Computed values

formula & system & method & remark & result \\
\hline
Ti(HBr)(NH$_2$) on N/Ti-terminated TiN(100) & - & r2SCAN+rVV10//rev-vdW-DF2 & the same calculation in rev-vdW-DF2 missed its lab check; some starts fell apart, so it may be short-lived & formation energy (against Ti(s), HBr(g), NH3(g) and H2(g)) -0.65 eV \\
Cp adsorbed on Ru(0001) & - & optB88-vdW//rev-vdW-DF2 & the same calculation in rev-vdW-DF2 missed its lab check & formation energy (against CH4(g) and H2(g)) 3.69 eV \\
HCO adsorbed on Mo(110) & - & optB88-vdW//rev-vdW-DF2 & the same calculation in rev-vdW-DF2 missed its lab check & formation energy (against CH4(g), H2O(g) and H2(g)) 0.16 eV \\
F on O's site in amorphous In-Ga-Zn oxide (In:Ga:Zn = 3:1:1) & at an O site originally bonded to In at 2.03 Å, In at 2.06 Å, In at 2.09 Å, Fermi level at the conduction band minimum, against ½F2 and ½O2 & HSE06 (relaxed in HSE06) & a learned potential made the glass; not checked against measurements; one site in one model & formation energy (charge +1) -1.57 eV \\
an interstitial N2 molecule in amorphous InGaZnO4 of low density (5.53 g/cm³) & mean over sites beside voids, Fermi level at the conduction band minimum, against N2 gas & r²SCAN & a learned potential made the glass; not checked against measurements; without dispersion & formation energy (charge 0) 0.28 eV \\
amorphous indium gallium zinc oxide (In:Ga:Zn = 5:1:6 in atomic ratio) with interstitial oxygen & at a site where it rests at charge 0 as a peroxide ion, with O bonded to Zn at 2.00 Å, In at 2.18 Å, and O bonded to Zn at 2.05 Å, In at 2.20 Å, In at 2.34 Å, Fermi level at the conduction band minimum, against ½O2 & HISS & a learned potential made the glass; not checked against measurements, and a related check on crystals missed; one site in one model & formation energy (charge 0) 1.05 eV \\
CH$_3$NC(CH$_2$)NCH$_3$* on Si-terminated CoSi$_2$(111) precovered with 16.1 Si*/nm² & 1.12 nm² cell & optB88-vdW//rev-vdW-DF2 & the same calculation in rev-vdW-DF2 missed its lab check on clean surfaces & formation energy (against CH4(g), NH3(g) and H2(g)) 3.82 eV; change in adsorption energy from the clean surface (positive if weaker) 0.32 eV \\
O atom adsorbed on the Al/Ni-terminated (110) surface of NiAl & - & RPBE//rev-vdW-DF2 & the same calculation in rev-vdW-DF2 missed its lab check & formation energy (against H2O(g) and H2(g)) -0.35 eV \\
SiCl adsorbed on Si-terminated ZrSi2(021) (axes c < a < b) & - & rev-vdW-DF2 & this method missed its lab check & formation energy (against SiH4(g), HCl(g) and H2(g)) -1.72 eV \\
Ta(HI)N on N-terminated ε-TaN(10$\bar{1}$1) & - & r2SCAN+rVV10//rev-vdW-DF2 & the same calculation in rev-vdW-DF2 missed its lab check & formation energy (against Ta(s), HI(g), NH3(g) and H2(g)) -1.22 eV \\
nitrogen vacancy near the Al$_2$O$_3$/Al$_{0.25}$Ga$_{0.75}$N(0001) interface & 1.5 Å into the Al0.25Ga0.75N from interface 1, the Ga face, (0001), of Al0.25Ga0.75N against Al2O3, at a site bonded to 1 Al + 3 Ga, Fermi level at the VBM of Al0.25Ga0.75N, against N2 molecules & r²SCAN & one site in one model; the defect moves or rebonds away from this site; not converged with the cell's size; not checked against measurements & formation energy (charge +3) -0.99 eV; formation energy (charge +2) 0.02 eV \\
CH$_2$N on Si-terminated MnP-type RhSi(011), axes b < a < c & - & r2SCAN+rVV10//rev-vdW-DF2 & the same calculation in rev-vdW-DF2 missed its lab check & formation energy (against CH4(g), NH3(g) and H2(g)) 1.76 eV \\
SiOC(CH$_3$)(CHC(CH$_3$)(O))* on Ni(111) & - & optB88-vdW//rev-vdW-DF2 & the same calculation in rev-vdW-DF2 missed its lab check & formation energy (against CH4(g), H2O(g), SiH4(g) and H2(g)) 3.02 eV \\
CH on C/Rh(111) at an C precoverage of 4.0 atoms/nm² & 1.01 nm² cell & RPBE//rev-vdW-DF2 & the same calculation in rev-vdW-DF2 missed its lab check on clean surfaces & formation energy (against CH4(g) and H2(g)) 1.27 eV; change in adsorption energy from the clean surface (positive if weaker) 0.25 eV \\
CH2C adsorbed on W(110) & - & rev-vdW-DF2 & this method missed its lab check & formation energy (against CH4(g) and H2(g)) 1.09 eV \\
Ir(111) with adsorbed BH & - & optB88-vdW//rev-vdW-DF2 & the same calculation in rev-vdW-DF2 missed its lab check & formation energy (against BH3(g) and H2(g)) -2.07 eV \\
SiIOC(CH$_3$)(CHC(CH$_3$)(O)) on the Co/Si-terminated CoSi(100) surface & - & r2SCAN+rVV10//rev-vdW-DF2 & the same calculation in rev-vdW-DF2 missed its lab check; close to its periodic image, so may depend on the cell's size; the slab's lower magnetic state isn't used & formation energy (against CH4(g), H2O(g), SiH4(g), HI(g) and H2(g)) 1.65 eV \\
an interstitial O2 molecule in amorphous In-Ga-Zn oxide (In:Ga:Zn = 3:1:2) & at a site beside a void where it rests at charge 0 as a triplet O2 molecule, with O bonded to Zn at 2.45 Å, and O bonded to no metal, Fermi level at the conduction band minimum, against O2 gas & DD-PBE0 & a learned potential made the glass; not checked against measurements, and a related check on crystals missed; without dispersion; one site in one model & formation energy (charge 0) 1.19 eV; formation energy (charge -2) -0.01 eV \\
CH2NCH adsorbed on Al/Ir-terminated IrAl(110) & - & rev-vdW-DF2 & this method missed its lab check & formation energy (against CH4(g), NH3(g) and H2(g)) 2.69 eV \\
SiClI adsorbate on the Si termination of HfSi(210) (axis convention b < c < a) & - & r2SCAN+rVV10//rev-vdW-DF2 & the same calculation in rev-vdW-DF2 missed its lab check & formation energy (against HCl(g), SiH4(g), HI(g) and H2(g)) -2.98 eV \\
vacant surface lattice site on (111)-oriented fcc Al & in a larger cell of 150 sites, ideal cut & RPBE & not checked against measurements & formation energy (against the bulk) 0.44 eV \\
interstitial Cl in amorphous In-Ga-Zn oxide (In:Ga:Zn = 1:1:2) & at a site where it rests at charge -1 as a chloride ion, with Cl bonded to Zn at 2.42 Å, Zn at 2.57 Å, Zn at 2.78 Å, In at 2.90 Å, Fermi level at the conduction band minimum, against ½Cl2 & DD-PBE0 & a learned potential made the glass; not checked against measurements; one site in one model & formation energy (charge -1) -0.76 eV \\
amorphous indium gallium zinc oxide (In:Ga:Zn = 2:1:2 in atomic ratio) with interstitial fluorine & at a site where it rests at charge -1 as a fluoride ion, with F bonded to Zn at 1.97 Å, In at 2.32 Å, Fermi level at the conduction band minimum, against ½F2 & r²SCAN & a learned potential made the glass; not checked against measurements; one site in one model & formation energy (charge -1) -3.02 eV \\
O vacancy holding two H in amorphous Ga-Zn oxide (Ga:Zn = 5:1) & mean over sites, Fermi level at the conduction band minimum, against ½O2 and ½H2 & r²SCAN & a learned potential made the glass; not checked against measurements & formation energy (charge +2) 3.94 eV; formation energy (charge 0) 4.15 eV \\